Calculated properties

We ran DFT (r2SCAN) on a Ga atom (bonded to 4 O; 3.73 Å from the defect) at an O vacancy holding one H (charge +1; as H on metal; the missing O was bonded to 1 Ga and 2 Zn; nearest metals Ga at 1.7 Å, Zn at 2.0 Å, Ga at 3.0 Å, Zn at 3.1 Å and Ga at 3.7 Å) in reduced-density amorphous InGaZnO4 (ρ = 5.53 g cm⁻³) (remark: such values missed their lab check; a learned potential made the glass) and found that its ⁷¹Ga quadrupole coupling constant (C_Q) is -17.1 MHz and its asymmetry parameter η of the electric field gradient tensor is 0.33.
When bis(ethylcyclopentadienyl)ruthenium adsorbed on a full inhibitor layer of hexamethyldisilazane (bound by SiMe3(NHSiMe3) + H* → SiC3H9* + SiC3H11N; 2.8 per nm²), less one molecule per cell, on amorphous SiO2 with 4.1 OH per nm² (1.45 nm² cell) is calculated with HSE06-D3(BJ)//r2SCAN+rVV10 (remark: not checked against measurements; one patch of a glass that a learned potential made; the slab has a lower form), the E_ads of the molecule (negative = bound) is -0.82 eV.